Simulation summary

Calculations on trigonal Ti₂TaS₄Se₂ (space group P3m1) with r2SCAN+D3(BJ) yield a density of states within about 0.2 eV of the Fermi energy of 0.510 states/eV per atom.
With AM05, we obtain for PtIrNi (space group P3m1) a density of states within about 0.2 eV of the Fermi energy of 1.787 states/eV per atom, a spin polarisation of the electronic states near the Fermi level of -8.33 % and a maximum local spin moment of 0.597 Bohr magnetons.
Calculations on rhombohedral MoHf₄ (space group R3̄m) with DFT-PBEsol yield a density of states within about 0.2 eV of the Fermi energy of 0.876 states/eV per atom, a Voigt–Reuss–Hill shear modulus of 50.40 GPa, a modulus of elasticity (Hill average) of 133.7 GPa, an elastic stiffness coefficient c11 of 198.4 GPa, an elastic stiffness coefficient c12 of 91.21 GPa and an elastic stiffness coefficient c13 of 84.52 GPa.
With r2SCAN+D3(BJ), we obtain for TaTi2Se6 (space group C2/m) (-1.2% biaxial strain in the (001) plane) a density of states within about 0.2 eV of the Fermi energy of 0.401 states/eV per atom, an E_strained − E_unstrained of 1.621 meV per atom and an average of the two in-plane principal stresses (tension taken as positive) of -0.928 GPa.
Calculations on Mg2Zr2Mn (space group I4/mmm) (-3% uniaxial strain along [110]) with LAK yield a density of states within about 0.2 eV of the Fermi energy of 0.654 states/eV per atom.
Calculations on tetragonal Cr₂MoNbN₂ (space group P4mm) (-1.5% (001) biaxial strain, out-of-plane dimension fixed) with WC yield a density of states within about 0.2 eV of the Fermi energy of 0.400 states/eV per atom.
Calculations on orthorhombic AlInScAg (space group Pmmm) with DFT-PBEsol yield a density of states within about 0.2 eV of the Fermi energy of 0.523 states/eV per atom and an average Fermi velocity of 6.092 10⁵ m/s.
Calculations on tetragonal molybdenum digermanide with rSCAN yield a density of states within about 0.2 eV of the Fermi energy of 0.163 states/eV per atom and an average Fermi velocity of 4.154 10⁵ m/s.
Calculations on Cr3VAl4 (space group P4/mmm) with DFT-PBEsol yield a density of states within about 0.2 eV of the Fermi energy of 0.779 states/eV per atom, a spin polarisation of the electronic states near the Fermi level of -15.14 % and a maximum local spin moment of 2.428 Bohr magnetons.
With LDA (VWN), we obtain for NbSb (space group P213) a density of states within about 0.2 eV of the Fermi energy of 0.804 states/eV per atom.
With DFT (LDA), we obtain for NiBiNO (space group P4/nmm) a density of states within about 0.2 eV of the Fermi energy of 0.282 states/eV per atom.
Calculations on tetragonal Pb₅GaMg₄ (space group P4/mmm) with optB88-vdW yield a density of states within about 0.2 eV of the Fermi energy of 0.430 states/eV per atom.
With mBEEF, we obtain for bcc Sn (space group Im-3m) (at 3 GPa) a density of states within about 0.2 eV of the Fermi energy of 0.520 states/eV per atom and an average Fermi velocity of 16.39 10⁵ m/s.
With DFT (r2SCAN), we obtain for orthorhombic WVB₄ (space group Pmmm) ([100] axis strained uniaxially by +1%) a density of states within about 0.2 eV of the Fermi energy of 0.417 states/eV per atom, an E_strained − E_unstrained of 1.372 meV per atom and a uniaxial stress (tension positive) of 5.487 GPa.
Calculations on orthorhombic AlCuW (space group Imma) with WC yield a density of states within about 0.2 eV of the Fermi energy of 0.319 states/eV per atom.
With OFR2, we obtain for monoclinic Ge₃Si₄ (space group C2/m) (at the lattice parameters of Pt₃Si₄) a density of states within about 0.2 eV of the Fermi energy of 0.407 states/eV per atom.
Calculations on tetragonal PbCoLa (space group P4/nmm) with DFT (r2SCAN) yield a density of states within about 0.2 eV of the Fermi energy of 0.402 states/eV per atom, a spin polarisation of the electronic states near the Fermi level of -27.14 % and a maximum local spin moment of 1.857 Bohr magnetons.
With DFT-PBEsol, we obtain for hexagonal zirconium monotelluride (space group P6̄m2) ([11̄00] axis strained uniaxially by -3%) a density of states within about 0.2 eV of the Fermi energy of 0.137 states/eV per atom, an E_strained − E_unstrained of 6.758 meV per atom and a uniaxial stress (tension positive) of -3.226 GPa.
With DFT-PBEsol, we obtain for monoclinic Pt₅Fe (space group C2/m) (+2% isotropic strain within the (100) plane) a density of states within about 0.2 eV of the Fermi energy of 1.118 states/eV per atom, a spin polarisation of the electronic states near the Fermi level of -9.01 %, a maximum local spin moment of 3.148 Bohr magnetons, an E_strained − E_unstrained of 9.886 meV per atom and an average of the two in-plane principal stresses (tension taken as positive) of 5.116 GPa.
With DFT-PBEsol, we obtain for rhombohedral Cd₅S₃SeTe (space group R3m) (P = 8 GPa) a density of states within about 0.2 eV of the Fermi energy of 0.139 states/eV per atom.
With WC, we obtain for monoclinic ZnAu₆Mn (space group C2/m) a density of states within about 0.2 eV of the Fermi energy of 0.372 states/eV per atom, a spin polarisation of the electronic states near the Fermi level of -24.54 % and a maximum local spin moment of 3.876 Bohr magnetons.
With DFT-PBEsol, we obtain for monoclinic Cu₆Pd₂Pt (space group C2/m) a density of states within about 0.2 eV of the Fermi energy of 0.333 states/eV per atom.
With DFT (r2SCAN), we obtain for trigonal Mo₃W₂Nb₄ (space group P3̄m1) (+0.5% isotropic strain within the (0001) plane) (remark: doubtful) a density of states within about 0.2 eV of the Fermi energy of 0.555 states/eV per atom.
With MS1, we obtain for trigonal Ti₂CrSiC₄ (space group P3m1) (at the lattice parameters of WTi₂SiC₄) a density of states within about 0.2 eV of the Fermi energy of 0.083 states/eV per atom, a spin polarisation of the electronic states near the Fermi level of 99.96 % and a maximum local spin moment of 2.117 Bohr magnetons.
With hybrid DFT (HSE06), we obtain for hexagonal PdLa₂As₂ (space group P6₃/mmc) a density of states within about 0.2 eV of the Fermi energy of 0.112 states/eV per atom.
Calculations on A15 SnV₃ ([111] axis strained uniaxially by -3.6%) with r2SCAN+SOC yield a density of states within about 0.2 eV of the Fermi energy of 1.272 states/eV per atom, an E_strained − E_unstrained of 3.089 meV per atom and a uniaxial stress (tension positive) of -2.419 GPa.
Calculations on cubic IrAg₂Br₆ (space group Fm3̄m) (at the lattice parameters of K₂IrBr₆) with hybrid DFT (HSE06) yield a density of states within about 0.2 eV of the Fermi energy of 0.766 states/eV per atom.
With WC, we obtain for hexagonal SnTi₂ (space group P6₃/mmc) (remark: doubtful: the average over energy may be far from the value at the Fermi level itself, and can even change the other way) a density of states within about 0.2 eV of the Fermi energy of 0.609 states/eV per atom.
With TM, we obtain for cubic Co₂MnGe (space group Fm3̄m) (+1% isotropic strain within the (111) plane) a density of states within about 0.2 eV of the Fermi energy of 0.330 states/eV per atom, an average Fermi velocity of 4.909 10⁵ m/s, a spin polarisation of the electronic states near the Fermi level of 98.19 % and a maximum local spin moment of 3.034 Bohr magnetons. Experiment gives unstrained Co2MnGe (L21, Fm-3m) an ordered moment of 3.6 μB (for Mn).
With N12-SX, we obtain for trigonal Ge₃S₂Te₄ (space group P3m1) (P = 1 GPa) a density of states within about 0.2 eV of the Fermi energy of 0.487 states/eV per atom.
With r2SCAN+SOC, we obtain for tetragonal Al₅Ti₄Ir (space group P4/mmm) a density of states within about 0.2 eV of the Fermi energy of 0.744 states/eV per atom.
With DFT (LDA), we obtain for tetragonal In₃Ag₄ (space group I4/mmm) (remark: doubtful) a density of states within about 0.2 eV of the Fermi energy of 0.270 states/eV per atom.